crystal; symmetry; system; theory; remark; result
bixbyite In2O3; Ia-3, No. 206; fluorine interstitial adjacent to a molybdenum-on-indium substitution, charge 0, spin 1, on the In site with 6 O at a mean 2.19 Å, about C1 symmetry, nucleus: F with 1 Mo at 2.07 Å, 2 In at 2.23 to 2.31 Å and 2 O at 2.33 to 2.37 Å, part of the defect, 2.07 Å from the atom with the most spin; HSE06 hybrid DFT; -; "Voronoi spin population of the atom 0.028 electrons; PAW-sphere p spin population of the atom 0.001 electrons"
O4 Si1 Zr1; I41/amd, No. 141; oxygen vacancy adjacent to an oxygen vacancy, charge +1, spin 1/2, about C2v symmetry, nucleus: Zr with 7 O at 2.05 to 2.25 Å, 3.7 Å from the atom with the most spin, mean of 2 alike; HSE06 hybrid DFT; -; "Voronoi spin population of the atom 0.105 electrons; integrated s spin density inside the atomic PAW sphere 0.007 electrons; PAW-sphere p spin population of the atom 0.003 electrons; d-projected spin magnetization within the atom's PAW sphere 0.041 electrons"
4H-SiC; -; silicon on the carbon site adjacent to a magnesium-on-silicon substitution, 4H polytype, charge +3, spin 1/2, on the quasi-cubic site of C and the quasi-cubic site of Si, about Cs symmetry, nucleus: Si with 4 C at 1.86 to 1.89 Å, 2.86 Å from the atom with the most spin, mean of 3 alike; r2SCAN on HSE06 geometries; -; Voronoi spin population of the atom 0.016 electrons
Si2N2O; Cmc21; Cr on Si's site, charge -1, spin 3/2, about C1 symmetry, nucleus: Si with 1 O at 1.63 Å and 3 N at 1.67 to 1.74 Å, 3.06 Å from the atom with the most spin; r2SCAN on HSE06 geometries; -; Voronoi spin population of the atom 0.009 electrons
monoclinic HfO2; P21/c; F on O's site next to Y on Hf's site, charge +1, spin 1/2, on the O site with 3 Hf at a mean 2.08 Å, about C1 symmetry, nucleus: Y with 6 O at 2.15 to 2.40 Å and 1 F at 2.23 Å, part of the defect, 2.4 Å from the atom with the most spin; PBEsol on HSE06 geometries; -; Voronoi spin population of the atom 0.000 electrons
zinc-blende InP; F-43m, No. 216; hydrogen interstitial adjacent to an indium vacancy, charge -1, spin 1/2, about Cs symmetry, nucleus: In with 4 P at 2.53 to 2.59 Å, 6.41 Å from the atom with the most spin, mean of 2 alike; DD-PBE0 on HSE06 geometries; -; Voronoi spin population of the atom 0.007 electrons
diamond cubic Si; Fd-3m; interstitial Ca, charge 0, spin 1, about C3v symmetry, nucleus: Si with 4 Si at 2.36 Å, 7.07 Å from the atom with the most spin, mean of 6 alike; r2SCAN on HSE06 geometries; probably depends on the cell's size; Voronoi spin population of the atom 0.005 electrons
α-Al2O3; -; zinc-on-aluminum substitution adjacent to an yttrium-on-aluminum substitution, charge +1, spin 1, about C1 symmetry, nucleus: Y with 8 O at 2.07 to 3.03 Å, part of the defect, 3.09 Å from the atom with the most spin; DD-PBE0 on HSE06 geometries; -; Voronoi spin population of the atom 0.007 electrons